DFT results

Sn3SeTe2 in P-3m1, (11-20) surface, 4.4 Å film | hybrid DFT (HSE06) | calculated minimum vertical band gap: 1.669 eV
CdHg₂S₃ in Cc | PET-MAD-S 1.6+D3(BJ) (machine-learned potential) | lowest zone-center optical phonon frequency (negative if imaginary): 15.56 1/cm
SrCF in C2/m, (010) surface, 8.1 Å film | DFT-PBEsol | specific surface energy: 0.65 J m⁻²
Ti₄CP₂N in P3̄m1, (112̄0) face, 4.7 Å thick film | DFT (r2SCAN) | calculated E_gap: 0.00 eV
RhPtSi in F-43m, Ir substituting for Pt, 1 in 8 | DFT-PBEsol | substitution energy E_sub: 0.59 eV
Y₃ScAl₄O₁₂ in Pm | rMS-RPBEl | directional harmonic mean hole mass ⟨1/mh*⟩⁻¹: 1.097 m_e
Cs₂PdSb₂ in Cmcm, (010) face, 7.5 Å thick film | hybrid DFT (HSE06) | average nearest-neighbor distance: 3.062 angstrom | geometric slab thickness excluding atomic radii: 5.977 angstrom | minimum atomic pair distance r_min: 2.688 angstrom
Si in P43212 | hybrid DFT (HSE06) | calculated E_gap: 1.70 eV [measured: Si (adamantine, Fd-3m): band gap 1.12 eV (300 K)]
Rh₃Pd in P4/mmm | PET-OMat-S (machine-learned potential) | average volume per atom: 14.4 Å3/atom
CoPt9Ni2 in P4/mmm | DFT-PBEsol | density of states within about 0.4 eV of the Fermi energy: 1.392 states/eV per atom | spin polarisation near the Fermi level: -30.59 % | highest spin magnetic moment among all atomic sites: 1.998 Bohr magnetons
Pd₃Te₈ in R3̄, neutral Pd vacancy, 33-site supercell, μ_Pd at the Pd-rich limit | DFT-PBEsol | formation energy: 1.43 eV
RbHg₂F₅ in Immm | DFT (r2SCAN) | lattice constant a: 3.630 angstrom | lattice parameter b: 5.909 angstrom | c-axis length: 11.94 angstrom